DFT results

tetragonal Cs2InCl5 (P4/mmm, #123), ε = +1% along [100], all other strain components zero by HSE -> calculated band gap 4.40 eV
InSe, sheet, +1.6% uniaxial strain along a shortest lattice vector, other dimensions held by r²SCAN -> calculated band gap 1.79 eV
cubic TaW2Ru (Fm-3m, #225) by HSE -> calculated band gap 0.00 eV
orthorhombic Sr2CuCrO3S (Pmmn, #59), moments alternating up-down-up-down by PBEsol+U -> calculated band gap 1.26 eV
CsCl-type CoSi, ferromagnetically ordered by HSE -> calculated band gap 0.00 eV
monoclinic CrIr2Te4 (C2/m, #12) by GGA-PBEsol -> calculated band gap 0.00 eV
tetragonal YCuZnIn2 (I4mm, #107), in the YCuZnAl2 lattice by OFR2 -> calculated band gap 0.00 eV
tetragonal SrAu2F12 (P-4m2, #115) by r2SCAN+D3(BJ) -> calculated band gap 2.09 eV